Relaxed structures from a DFT study of Si on Ge's site at the perfect screw dislocation in Ge (Fd-3m)

They can include metastable forms and reference structures, such as a clean host or a free molecule. Learned potentials proposed many of the starting structures, and made any amorphous part.

The defect in the dipole's cell (Ge575Si, charge -2), relaxed in r2SCAN:
576
Lattice="21.2816 -19.7002 2.0054 20.7081 19.7002 -2.014 0 0 16.0607" pbc="T T T"
Ge 30.172 10.253 -1.005
Ge 27.838 9.48 -0.771
Ge 13.866 6.903 -0.658
Ge 13.873 9.362 -0.722
Ge 25.524 6.189 -0.557
Ge 16.189 10.206 -0.582
Ge 23.175 10.287 -0.565
Ge 16.188 12.666 -0.552
Ge 25.488 13.593 -0.605
Ge 18.554 6.138 -0.487
Ge 20.868 6.983 -0.475
Ge 20.859 9.443 -0.518
Ge 23.169 12.748 -0.513
Ge 18.502 13.508 -0.47
Ge 18.586 3.681 -0.338
Ge 18.479 15.967 -0.331
Ge 20.783 16.823 -0.31
Ge 20.717 19.279 -0.055
Ge 16.447 0.38 -0.032
Ge 40.811 0.404 0.002
Ge 14.189 -0.476 0.054
Ge 5.837 0.48 0.098
Ge 30.062 0.553 0.29
Ge 25.752 -3.661 0.402
Ge 14.116 -2.939 0.37
Ge 5.709 2.926 0.377
Ge 36.068 3.622 0.391
Ge 33.755 2.752 0.524
Ge 28.066 -2.805 0.558
Ge 8.042 3.673 0.622
Ge 11.826 -6.296 0.743
Ge 11.837 -3.876 0.659
Ge 8.046 6.152 0.731
Ge 30.459 -6.967 0.873
Ge 31.347 6.965 0.881
Ge 10.359 9.421 1.009
Ge 31.355 9.426 0.952
Ge 9.472 -6.988 1.081
Ge 10.361 6.954 1.088
Ge 32.775 -6.166 1.23
Ge 28.992 6.271 1.218
Ge 12.696 10.194 1.238
Ge 32.779 -3.687 1.34
Ge 28.976 3.849 1.305
Ge 26.677 10.291 1.288
Ge 26.676 12.759 1.349
Ge 7.066 -2.768 1.438
Ge 12.752 2.797 1.406
Ge 15.051 6.106 1.4
Ge 17.363 9.401 1.443
Ge 24.35 9.472 1.425
Ge 15.014 13.482 1.443
Ge 22.042 6.168 1.54
Ge 17.37 6.942 1.494
Ge 24.357 7.012 1.458
Ge 19.68 10.244 1.488
Ge 19.671 12.703 1.532
Ge 21.984 13.548 1.519
Ge 4.754 -3.638 1.57
Ge 35.112 -2.942 1.584
Ge 26.705 2.881 1.595
Ge 15.07 3.644 1.557
Ge 10.754 -0.569 1.674
Ge 19.761 2.858 1.705
Ge 22.067 3.708 1.682
Ge 21.951 16.005 1.667
Ge 34.982 -0.496 1.863
Si 26.643 0.46 1.9
Ge 17.542 -0.453 2.036
Ge 24.423 -0.378 1.99
Ge 2.291 0.44 1.989
Ge 12.971 0.37 1.97
Ge 19.843 0.404 1.982
Ge 37.298 0.373 1.982
Ge 6.967 -0.339 2.13
Ge 20.039 -16.841 2.271
Ge 22.343 -15.984 2.292
Ge 22.242 -3.689 2.297
Ge 17.595 -2.91 2.272
Ge 24.547 -2.832 2.338
Ge 37.253 2.823 2.348
Ge 22.319 -13.525 2.431
Ge 19.958 -6.996 2.435
Ge 22.272 -6.148 2.446
Ge 15.289 -3.757 2.379
Ge 4.541 3.745 2.389
Ge 17.654 -12.765 2.474
Ge 24.633 -12.682 2.512
Ge 17.649 -10.303 2.526
Ge 24.633 -10.222 2.542
Ge 19.965 -9.457 2.479
Ge 15.3 -6.214 2.521
Ge 15.334 -13.609 2.566
Ge 26.956 -6.919 2.618
Ge 10.625 -2.898 2.604
Ge 12.982 -9.501 2.732
Ge 26.949 -9.377 2.682
Ge 12.988 -7.049 2.737
Ge 29.311 -3.648 2.69
Ge 32.544 3.64 2.66
Ge 29.293 -6.12 2.818
Ge 9.198 3.009 2.755
Ge 32.542 6.106 2.81
Ge 30.087 0.598 2.928
Ge 9.1 0.598 3.048
Ge 30.175 10.265 3.015
Ge 33.981 -7.053 3.235
Ge 8.3 -6.127 3.158
Ge 30.196 3.006 3.225
Ge 11.547 6.114 3.167
Ge 8.317 -3.654 3.285
Ge 11.548 3.644 3.317
Ge 27.844 7.019 3.29
Ge 13.865 9.399 3.301
Ge 27.845 9.48 3.275
Ge 31.621 -2.895 3.37
Ge 13.871 6.933 3.364
Ge 16.19 10.214 3.434
Ge 23.172 10.279 3.448
Ge 25.485 13.58 3.398
Ge 18.546 6.13 3.526
Ge 25.524 6.194 3.459
Ge 20.862 6.976 3.536
Ge 20.855 9.436 3.494
Ge 16.182 12.671 3.463
Ge 23.167 12.739 3.498
Ge 18.496 13.517 3.547
Ge 36.284 -3.76 3.589
Ge 3.547 -2.837 3.637
Ge 16.264 2.819 3.624
Ge 25.54 3.735 3.59
Ge 38.591 -2.912 3.698
Ge 23.235 2.894 3.713
Ge 18.575 3.67 3.674
Ge 18.472 15.977 3.688
Ge 20.777 16.827 3.71
Ge 27.937 -0.33 3.821
Ge 38.535 -0.454 3.934
Ge 3.38 -0.391 3.987
Ge 21.014 -0.42 4.015
Ge 16.309 0.371 3.989
Ge 23.299 0.44 3.982
Ge 33.962 0.368 3.996
Ge 40.835 0.403 3.989
Ge 20.694 19.28 3.988
Ge 13.99 -0.493 4.102
Ge 5.636 0.466 4.079
Ge 23.519 -16.806 4.272
Ge 18.86 -16.03 4.313
Ge 18.765 -3.729 4.297
Ge 21.071 -2.874 4.274
Ge 31.744 -0.568 4.301
Ge 21.147 -12.72 4.449
Ge 18.79 -6.187 4.436
Ge 25.742 -3.638 4.411
Ge 14.115 -2.94 4.384
Ge 5.707 2.927 4.393
Ge 36.063 3.641 4.42
Ge 18.831 -13.569 4.459
Ge 25.806 -13.498 4.523
Ge 21.14 -10.259 4.489
Ge 16.479 -9.489 4.549
Ge 23.458 -9.415 4.533
Ge 16.476 -7.03 4.516
Ge 23.453 -6.952 4.481
Ge 28.051 -2.762 4.53
Ge 14.162 -12.789 4.623
Ge 25.772 -6.105 4.578
Ge 11.783 -3.688 4.636
Ge 33.747 2.792 4.573
Ge 28.128 -12.683 4.694
Ge 14.164 -10.334 4.689
Ge 28.129 -10.226 4.706
Ge 11.781 -6.168 4.745
Ge 7.986 3.861 4.677
Ge 8.001 6.281 4.762
Ge 30.464 -6.984 4.894
Ge 31.356 6.952 4.886
Ge 30.458 -9.444 4.965
Ge 10.364 9.429 5.026
Ge 31.355 9.416 4.962
Ge 9.466 -6.97 5.106
Ge 10.356 6.969 5.098
Ge 32.82 -6.295 5.229
Ge 29.041 6.15 5.247
Ge 32.835 -3.875 5.315
Ge 12.693 10.211 5.284
Ge 26.659 10.316 5.301
Ge 7.074 -2.808 5.418
Ge 29.039 3.67 5.356
Ge 15.05 6.09 5.412
Ge 24.345 9.469 5.44
Ge 26.66 12.772 5.368
Ge 12.763 2.758 5.451
Ge 17.369 6.937 5.51
Ge 24.349 7.008 5.472
Ge 17.364 9.399 5.457
Ge 19.683 10.243 5.502
Ge 19.675 12.704 5.542
Ge 15.016 13.483 5.468
Ge 21.991 13.552 5.531
Ge 4.758 -3.658 5.571
Ge 35.114 -2.943 5.598
Ge 26.706 2.924 5.608
Ge 15.078 3.623 5.576
Ge 22.034 6.171 5.554
Ge 9.069 0.553 5.691
Ge 19.753 2.859 5.716
Ge 22.058 3.713 5.694
Ge 21.962 16.013 5.678
Ge 35.183 -0.483 5.91
Ge 26.832 0.477 5.879
Ge 17.539 -0.456 5.999
Ge 6.853 -0.385 5.995
Ge 24.514 -0.386 6.001
Ge 19.824 0.403 5.966
Ge 37.439 0.374 6.003
Ge 12.857 0.326 6.133
Ge 2.286 0.437 6.057
Ge 20.045 -16.844 6.281
Ge 22.349 -15.993 6.303
Ge 22.248 -3.686 6.316
Ge 17.587 -2.91 6.278
Ge 22.326 -13.533 6.444
Ge 15.285 -3.762 6.398
Ge 24.558 -2.834 6.364
Ge 37.275 2.82 6.354
Ge 4.538 3.744 6.402
Ge 17.655 -12.756 6.492
Ge 24.64 -12.687 6.527
Ge 17.651 -10.296 6.542
Ge 19.967 -9.452 6.497
Ge 19.96 -6.993 6.455
Ge 15.301 -6.219 6.528
Ge 22.276 -6.146 6.464
Ge 15.337 -13.598 6.593
Ge 24.632 -10.229 6.556
Ge 26.951 -6.947 6.626
Ge 9.198 2.879 6.622
Ge 12.977 -9.498 6.716
Ge 26.957 -9.413 6.69
Ge 12.979 -7.038 6.701
Ge 29.272 -3.652 6.667
Ge 32.505 3.637 6.707
Ge 29.273 -6.124 6.823
Ge 10.626 -3.023 6.767
Ge 32.522 6.11 6.835
Ge 31.721 -0.614 6.945
Ge 30.173 10.254 7.025
Ge 10.727 -0.613 7.06
Ge 8.28 -6.124 7.182
Ge 31.623 -3.024 7.236
Ge 11.528 6.107 7.175
Ge 33.975 -7.032 7.302
Ge 8.277 -3.657 7.331
Ge 11.509 3.634 7.3
Ge 27.834 7.03 7.254
Ge 13.873 9.362 7.309
Ge 27.839 9.481 7.259
Ge 30.197 2.882 7.388
Ge 13.866 6.903 7.372
Ge 16.189 10.206 7.449
Ge 25.489 13.593 7.425
Ge 18.554 6.138 7.543
Ge 25.522 6.196 7.47
Ge 20.859 9.443 7.512
Ge 23.176 10.286 7.464
Ge 16.188 12.666 7.479
Ge 23.169 12.747 7.516
Ge 36.281 -3.761 7.602
Ge 3.568 -2.84 7.643
Ge 16.282 2.827 7.65
Ge 25.533 3.74 7.614
Ge 20.868 6.983 7.555
Ge 18.502 13.508 7.56
Ge 38.584 -2.911 7.724
Ge 23.228 2.894 7.719
Ge 18.586 3.681 7.692
Ge 18.479 15.967 7.699
Ge 20.783 16.823 7.721
Ge 33.855 0.323 7.861
Ge 38.529 -0.456 8.002
Ge 3.521 -0.39 8.009
Ge 20.982 -0.42 8.008
Ge 27.852 -0.386 8.015
Ge 16.449 0.38 7.997
Ge 23.282 0.436 7.955
Ge 40.811 0.405 8.032
Ge 20.717 19.279 7.975
Ge 14.19 -0.475 8.083
Ge 5.837 0.48 8.128
Ge 23.513 -16.804 8.298
Ge 18.871 -16.023 8.324
Ge 18.757 -3.725 8.309
Ge 21.062 -2.874 8.285
Ge 30.067 0.554 8.318
Ge 25.752 -3.659 8.431
Ge 14.117 -2.939 8.4
Ge 5.709 2.926 8.407
Ge 36.068 3.622 8.421
Ge 18.838 -13.565 8.471
Ge 25.808 -13.498 8.547
Ge 21.151 -12.719 8.459
Ge 21.142 -10.261 8.502
Ge 23.459 -9.417 8.547
Ge 16.466 -7.031 8.533
Ge 23.452 -6.958 8.497
Ge 18.781 -6.185 8.45
Ge 14.146 -12.777 8.642
Ge 16.473 -9.49 8.566
Ge 25.771 -6.121 8.59
Ge 28.07 -2.811 8.583
Ge 33.756 2.752 8.554
Ge 14.146 -10.308 8.703
Ge 11.838 -3.875 8.689
Ge 8.042 3.673 8.652
Ge 28.122 -12.662 8.761
Ge 28.125 -10.208 8.752
Ge 11.826 -6.295 8.773
Ge 8.046 6.152 8.761
Ge 30.459 -6.966 8.901
Ge 31.351 6.971 8.912
Ge 30.462 -9.433 8.981
Ge 10.359 9.422 9.039
Ge 31.357 9.43 8.982
Ge 9.472 -6.987 9.111
Ge 10.361 6.955 9.119
Ge 28.996 6.279 9.249
Ge 32.775 -6.166 9.259
Ge 28.984 3.859 9.334
Ge 12.696 10.194 9.269
Ge 26.677 10.291 9.319
Ge 32.78 -3.687 9.369
Ge 12.753 2.797 9.436
Ge 15.051 6.106 9.43
Ge 26.677 12.76 9.379
Ge 7.066 -2.768 9.468
Ge 17.371 6.942 9.524
Ge 24.356 7.014 9.488
Ge 17.363 9.401 9.474
Ge 24.35 9.473 9.456
Ge 19.68 10.244 9.519
Ge 15.013 13.482 9.474
Ge 21.984 13.547 9.55
Ge 4.754 -3.638 9.6
Ge 35.113 -2.942 9.614
Ge 26.706 2.923 9.622
Ge 15.07 3.644 9.588
Ge 22.042 6.168 9.571
Ge 19.671 12.703 9.562
Ge 10.755 -0.569 9.705
Ge 19.76 2.858 9.736
Ge 22.066 3.708 9.712
Ge 21.951 16.005 9.697
Ge 34.984 -0.497 9.893
Ge 26.634 0.46 9.935
Ge 24.377 -0.396 10.022
Ge 2.291 0.44 10.019
Ge 12.972 0.37 10.001
Ge 19.841 0.404 10.012
Ge 37.3 0.373 10.013
Ge 17.541 -0.453 10.066
Ge 6.967 -0.339 10.16
Ge 20.039 -16.841 10.301
Ge 22.343 -15.983 10.322
Ge 22.237 -3.697 10.328
Ge 17.595 -2.91 10.302
Ge 15.289 -3.756 10.409
Ge 24.541 -2.843 10.369
Ge 37.254 2.823 10.378
Ge 4.541 3.745 10.42
Ge 22.319 -13.525 10.461
Ge 17.654 -12.766 10.505
Ge 24.633 -12.682 10.542
Ge 19.964 -9.46 10.509
Ge 19.955 -7 10.466
Ge 22.268 -6.154 10.477
Ge 15.334 -13.61 10.596
Ge 17.647 -10.305 10.556
Ge 24.633 -10.222 10.572
Ge 26.956 -6.918 10.648
Ge 15.301 -6.213 10.552
Ge 10.625 -2.897 10.635
Ge 26.949 -9.377 10.712
Ge 29.313 -3.648 10.72
Ge 32.544 3.639 10.691
Ge 12.984 -9.498 10.762
Ge 12.988 -7.047 10.768
Ge 29.293 -6.121 10.847
Ge 9.198 3.009 10.785
Ge 32.542 6.106 10.84
Ge 30.094 0.597 10.962
Ge 30.176 10.267 11.046
Ge 9.101 0.599 11.078
Ge 8.3 -6.126 11.188
Ge 11.547 6.114 11.197
Ge 33.981 -7.053 11.265
Ge 8.317 -3.654 11.315
Ge 30.196 3.006 11.256
Ge 11.548 3.644 11.348
Ge 27.844 7.021 11.321
Ge 13.865 9.399 11.331
Ge 27.845 9.481 11.306
Ge 31.623 -2.895 11.399
Ge 13.871 6.933 11.395
Ge 25.485 13.58 11.428
Ge 25.522 6.202 11.493
Ge 20.855 9.436 11.524
Ge 16.19 10.214 11.464
Ge 23.172 10.278 11.48
Ge 16.182 12.671 11.494
Ge 23.167 12.738 11.529
Ge 36.284 -3.76 11.62
Ge 25.538 3.745 11.624
Ge 18.547 6.13 11.557
Ge 20.862 6.977 11.567
Ge 18.496 13.517 11.577
Ge 38.59 -2.912 11.729
Ge 3.547 -2.837 11.667
Ge 16.265 2.819 11.655
Ge 23.235 2.895 11.742
Ge 18.575 3.67 11.705
Ge 18.473 15.977 11.719
Ge 20.777 16.827 11.74
Ge 27.964 -0.342 11.891
Ge 38.534 -0.453 11.965
Ge 3.38 -0.391 12.017
Ge 16.31 0.371 12.021
Ge 23.288 0.44 12.019
Ge 33.968 0.368 12.027
Ge 40.835 0.403 12.02
Ge 20.694 19.28 12.019
Ge 13.992 -0.493 12.133
Ge 21.005 -0.42 12.05
Ge 5.636 0.466 12.109
Ge 23.519 -16.806 12.303
Ge 18.86 -16.03 12.344
Ge 18.764 -3.73 12.327
Ge 21.07 -2.875 12.304
Ge 31.752 -0.569 12.33
Ge 25.743 -3.638 12.443
Ge 14.116 -2.94 12.415
Ge 5.707 2.927 12.423
Ge 18.831 -13.569 12.49
Ge 21.147 -12.72 12.479
Ge 21.139 -10.259 12.52
Ge 16.475 -7.03 12.547
Ge 23.453 -6.953 12.511
Ge 18.789 -6.188 12.467
Ge 36.063 3.641 12.45
Ge 25.806 -13.498 12.553
Ge 16.478 -9.49 12.58
Ge 23.458 -9.415 12.564
Ge 25.772 -6.105 12.608
Ge 28.058 -2.773 12.57
Ge 33.747 2.791 12.604
Ge 14.162 -12.789 12.653
Ge 28.128 -12.683 12.724
Ge 14.163 -10.334 12.72
Ge 28.129 -10.226 12.737
Ge 11.783 -3.687 12.666
Ge 7.986 3.861 12.707
Ge 11.782 -6.167 12.775
Ge 8.001 6.281 12.792
Ge 30.464 -6.981 12.925
Ge 31.356 6.952 12.917
Ge 30.457 -9.442 12.996
Ge 31.354 9.416 12.992
Ge 9.466 -6.969 13.136
Ge 10.356 6.97 13.128
Ge 10.363 9.43 13.056
Ge 32.82 -6.296 13.26
Ge 32.835 -3.876 13.345
Ge 29.041 6.149 13.277
Ge 12.693 10.211 13.315
Ge 26.659 10.316 13.333
Ge 7.074 -2.808 13.449
Ge 29.038 3.67 13.387
Ge 15.05 6.09 13.442
Ge 26.66 12.772 13.399
Ge 12.764 2.758 13.48
Ge 17.369 6.937 13.54
Ge 24.349 7.009 13.508
Ge 17.364 9.399 13.487
Ge 24.345 9.47 13.473
Ge 19.683 10.243 13.532
Ge 15.016 13.483 13.498
Ge 4.759 -3.658 13.601
Ge 35.114 -2.943 13.629
Ge 26.706 2.923 13.638
Ge 15.078 3.623 13.607
Ge 22.034 6.171 13.585
Ge 19.675 12.704 13.573
Ge 21.991 13.552 13.562
Ge 9.069 0.553 13.721
Ge 19.754 2.859 13.747
Ge 22.059 3.714 13.724
Ge 21.962 16.013 13.708
Ge 35.183 -0.483 13.943
Ge 26.831 0.477 13.925
Ge 17.539 -0.456 14.033
Ge 6.853 -0.385 14.025
Ge 24.514 -0.386 14.031
Ge 19.823 0.404 14.003
Ge 37.439 0.374 14.035
Ge 2.286 0.437 14.088
Ge 12.857 0.326 14.164
Ge 20.045 -16.844 14.312
Ge 22.349 -15.993 14.333
Ge 22.248 -3.686 14.347
Ge 17.587 -2.911 14.309
Ge 15.285 -3.762 14.429
Ge 24.558 -2.834 14.396
Ge 37.275 2.82 14.384
Ge 4.538 3.744 14.432
Ge 22.326 -13.533 14.474
Ge 17.655 -12.756 14.523
Ge 19.967 -9.452 14.527
Ge 19.96 -6.993 14.485
Ge 22.276 -6.146 14.494
Ge 15.337 -13.598 14.624
Ge 24.64 -12.687 14.558
Ge 17.651 -10.296 14.573
Ge 24.632 -10.229 14.587
Ge 15.301 -6.219 14.559
Ge 12.977 -9.498 14.746
Ge 26.957 -9.413 14.72
Ge 12.979 -7.038 14.732
Ge 26.951 -6.947 14.656
Ge 29.271 -3.652 14.706
Ge 9.198 2.879 14.652
Ge 32.504 3.636 14.737
Ge 10.626 -3.023 14.797
Ge 29.272 -6.123 14.857
Ge 32.521 6.108 14.865
Ge 31.716 -0.614 14.974
Ge 10.727 -0.613 15.09
Ge 8.28 -6.124 15.213
Ge 11.528 6.107 15.204
Ge 33.975 -7.032 15.333
Ge 31.623 -3.025 15.267
Ge 11.509 3.634 15.329
Ge 27.834 7.029 15.285
Ge 8.277 -3.656 15.362
Ge 30.195 2.88 15.419
Ge 36.281 -3.761 15.633
Ge 25.537 3.73 15.65
Ge 3.568 -2.84 15.673
Ge 16.282 2.827 15.68
Ge 23.229 2.893 15.749
Ge 38.584 -2.911 15.754
Ge 33.85 0.323 15.892
Ge 38.529 -0.456 16.033
Ge 3.521 -0.39 16.04
Ge 20.99 -0.419 16.042
Ge 23.292 0.437 15.991
Ge 27.832 -0.372 16.076
Ge 23.513 -16.804 16.329
Ge 18.758 -3.724 16.339
Ge 21.064 -2.873 16.316
Ge 18.871 -16.023 16.355
Ge 18.838 -13.565 16.502
Ge 21.151 -12.719 16.49
Ge 21.142 -10.261 16.533
Ge 23.452 -6.958 16.527
Ge 18.781 -6.184 16.481
Ge 25.808 -13.498 16.578
Ge 16.473 -9.49 16.596
Ge 23.459 -9.417 16.578
Ge 16.467 -7.031 16.564
Ge 25.771 -6.122 16.621
Ge 14.145 -12.777 16.673
Ge 14.145 -10.309 16.734
Ge 28.122 -12.662 16.791
Ge 28.125 -10.208 16.783
Ge 30.462 -9.434 17.012
